Hf0.5Zr0.5O2:Mg (Pca2₁, 3.12% cation-site substitution, 1.56% of O sites vacant for charge balance), mechanically free, single SQS configuration Zr16Hf15MgO63, uniform polarization flip, spacer layers turn polar and polar layers turn into spacers / r2SCAN+rVV10 (remark: another path to the same state is lower) / volume per cation site (at the transition state) 35.70 Å³ / computed band gap (at the transition state) 4.28 eV
gaseous CH2=C=O, name: ketene / ωB97M-V//ωB97X-D3(BJ) (remark: the ion is at best metastable) / C 2p share of the extra electron's orbital in the relaxed anion 41 % / O 2p share of the extra electron's orbital in the relaxed anion 30 % / C 2s share of the extra electron's orbital in the relaxed anion 10 % / H 1s share of the extra electron's orbital in the relaxed anion 8 % / share of the extra electron's orbital in the relaxed anion that lies outside the free atoms' occupied shells 11 % / root-mean-square radius of the extra electron's orbital in the relaxed anion 1.7 Å
activated complex in the gas-phase abstraction reaction of PtCl2(CO)2 with atomic hydrogen that yields PtCl(CO)2 and HCl, doublet pathway / ωB97X-D3(BJ) / magnitude of the imaginary frequency 515 cm-1 / Pt-H distance (additional bond between the two reactants) 1.64 Å / Pt-H Mayer bond order (additional bond between the two reactants) 0.60 / total Hirshfeld charge on the first reactant's atoms -0.01 e / net spin population on the first reactant's atoms 0.95
amorphous Si3N4 with 4.3 NH2 and 4.3 NH per nm², carrying the product of N-H* + Ru(C6H6)(chd) → N-Ru(C6H6)(chd·H)*, reaction Ru(C6H6)(chd·H)* + H2 → RuH(C6H6)(chd·H)* + H* (with that H on an atom that held the fragment), 1.16 nm² supercell / r2SCAN+rVV10 (remark: its edge-sharing tetrahedra may be unusually reactive; one patch of a glass that a learned potential made; the precursor's own reaction is doubtful; the slab has a lower form) / length of the new H-N bond in the product 1.02 Å / length of the new Ru-H bond in the product 1.59 Å
the gas-phase dissociative electron attachment e⁻ + ZrOF → ZrF + O⁻ / r2SCAN-D4//ωB97X-D3(BJ) (remark: not checked against measurements; a ground state's spin is unsure) / thermochemical threshold energy at 0 K 6.38 eV
clean Ru(0001) surface, I atom (bonded to 3 Ru of the surface) of reacted TiI4 (split into I3Ti (on Ru) and I (on Ru)), coverage 0.99 × 10¹⁴ cm⁻² / r2SCAN ΔSCF on r2SCAN+rVV10 geometries (remark: its lab check passed, but had no case like this; other products may be lower) / core-level I 3d5/2 binding energy (from the Fermi level, calibrated to one measured line) 620.02 eV
a-InGaZnO4 at a low density of 4.75 g/cm³, O atom (bonded to 1 In, 1 Ga and 1 Zn; 2.69 Å from the defect) at interstitial H (charge +1; as a hydroxyl; nearest metals In at 2.5 Å, In at 2.6 Å, In at 2.7 Å, Zn at 2.9 Å and Ga at 3.2 Å) / DFT-r2SCAN (remark: not checked against measurements; a learned potential made the glass; without the cell's charged background, about 0.2 eV higher per unit of positive charge; with the core hole its sign may differ) / initial-state O 1s binding-energy shift (relative to its element's mean in the defect-free film) 0.77 eV / initial-state O 1s binding-energy shift (relative to the same atom without the defect) 0.26 eV
ruthenium aluminide (Pm-3m), argon trapped by the aluminum vacancy, Ar next to 7 Al and 7 Ru, one Ru atom moved from its own site to a site of Al, including the vacancy's formation, Ar taken from Ar gas, removed Al referred to the pure element / RPBE on rescaled r2SCAN geometries (remark: not checked against measurements) / solution energy (without zero-point energy) 9.60 eV / solution energy (with zero-point energy from r2SCAN) 9.63 eV
gaseous WH2Cl, name: chlorodihydridotungsten / CCSD(T)//ωB97X-D3(BJ) (remark: not checked against measurements) / vertical ionization energy 8.56 eV / adiabatic ionization energy 8.43 eV / vertical electron affinity 1.14 eV / adiabatic electron affinity 1.61 eV / anion vertical detachment energy 2.12 eV
titanium nitride (Fm-3m), densely packed B-step with triangular microfacets on the N termination of the (111) surface, unreconstructed single-layer step, vicinal (553) surface, terrace width 11.2 Å, second most stable edge termination in PBEsol at mid-range chemical potentials, lowest-coordinated atom N (CN 2), 0.33 excess N atoms per period relative to bulk and terraces / LDA on rescaled PBEsol geometries (remark: such dipoles came out smaller than the few measured ones) / step dipole moment per period (positive if it lowers the work function) -0.134 D
clean monoclinic ZrO2(-111) surface, surface Zr atom (bonded to 6 O, and to N of the adsorbate; 1.0 Å below the adsorbate-free surface's top heavy atom) beside intact adsorbed SiMe2(NMe2)2, coverage 0.75 × 10¹⁴ cm⁻² / PBEsol ΔSCF on r2SCAN+rVV10 geometries (remark: its lab check passed, but had no case like this; less sure for a transition metal in a compound) / core-level Zr 3d5/2 binding-energy shift (relative to the substrate's own line) 0.13 eV
RhI2 adsorbed on Si-terminated MnP-type RhSi(011) (axes b < a < c) / RPBE//rev-vdW-DF2 (remark: the same calculation in rev-vdW-DF2 missed its lab check) / formation energy (against Rh(s), HI(g) and H2(g)) -2.08 eV